Computed values

With PET-OMAD-S (machine-learned potential), we obtain for InGa2P3 [P3m1] (-1.2% biaxial strain in the (11-20) plane) a volume of 21.5 Å³/atom.
With LDA, we obtain for a 2D slab of GeBiSbTe4 (uniaxially strained in-plane by -2%, normal to a shortest lattice vector) (remark: doubtful) an electron affinity of 5.10 eV.
Calculations on rhombohedral In$_{2}$AlGaSe$_{6}$ [R3] with PBE+D3(BJ) (remark: doubtful) yield a density of states within about 0.2 eV of the Fermi level of 0.015 states/eV per atom.
Calculations on orthorhombic WTiO$_{4}$ [Cmmm] (-0.5% strain applied along the [001] axis) with PBEsol yield a volume of 10.7 Å³/atom.
With MACE-MPA-0 (machine-learned potential), we obtain for cubic CaLaMn$_{2}$O$_{6}$ [Fm-3m] a lowest optical phonon at the zone centre (negative if imaginary) of -204.6 cm⁻¹.
Calculations on trigonal ordered Ge$_{0.25}$Si$_{0.75}$O$_{2}$ [P312] (P312-type order, 50% pairs of dissimilar atoms) with r²SCAN yield a density of 2.453 g/cm³, a mean distance to the nearest neighbour of 1.618 Å, a lattice constant a of 5.053 Å and a lattice constant c of 17.44 Å.
Calculations on tetragonal PtHgSb$_{3}$ [I4mm] with PBE+D3(BJ) yield a density of states within about 0.2 eV of the Fermi level of 0.535 states/eV per atom.
With MACE-MPA-0 (machine-learned potential), we obtain for tetragonal BaSr$_{2}$Nb$_{3}$O$_{9}$ [P4/mmm] a formation energy of -2.91 eV/atom.
With PBEsol, we obtain for trigonal Ga$_{2}$Al$_{4}$PAs$_{5}$ [P3m1] an electron effective mass of 0.10 m_e.
Calculations on AuBiCl4 [Cmmm] with PBE0@PBE yield a calculated band gap of 2.68 eV.
Calculations on a two-dimensional structure of cupric oxide (CuO) with PBE+SOC yield a work function of 4.82 eV.
With rSCAN, we obtain for a two-dimensional structure of cadmium chloride (CdCl$_{2}$) an electron affinity of 3.78 eV.